Within HSE06 on r2SCAN geometries, a metal with a share of the trapped electrons at interstitial H (charge -1; with two electrons trapped on metals) in amorphous In-Zn oxide (In:Zn = 1:3) (remark: such values missed their lab check; a learned potential made the glass; most sites may ionize in a larger cell; some sites include a lasting rearrangement of the glass; most sites are probably less stable than at charge +1) is found to have a size of the quadrupole coupling C_Q of ⁶⁷Zn (mean over 20 sites where that is Zn) of 23.3 MHz, a size of the quadrupole coupling C_Q of ⁶⁷Zn (lowest of 20 sites where that is Zn) of 11.3 MHz, a size of the quadrupole coupling C_Q of ⁶⁷Zn (highest of 20 sites where that is Zn) of 44.5 MHz and a scatter (1σ) of the size of the quadrupole coupling C_Q of ⁶⁷Zn (over 20 sites where that is Zn) of 8.7 MHz.

Within r²SCAN, a metal with a share of the trapped electrons at interstitial H (charge -1; with two electrons trapped on metals) in amorphous In-Zn oxide (In:Zn = 1:1) (remark: such values missed their lab check; a learned potential made the glass; most sites may ionize in a larger cell; most sites include a lasting rearrangement of the glass; most sites are probably less stable than at charge +1) is found to have a size of the quadrupole coupling C_Q of ⁶⁷Zn (mean over 13 sites where that is Zn) of 16.5 MHz, a size of the quadrupole coupling C_Q of ⁶⁷Zn (lowest of 13 sites where that is Zn) of 8.4 MHz, a size of the quadrupole coupling C_Q of ⁶⁷Zn (highest of 13 sites where that is Zn) of 28.8 MHz and a scatter (1σ) of the size of the quadrupole coupling C_Q of ⁶⁷Zn (over 13 sites where that is Zn) of 6.2 MHz.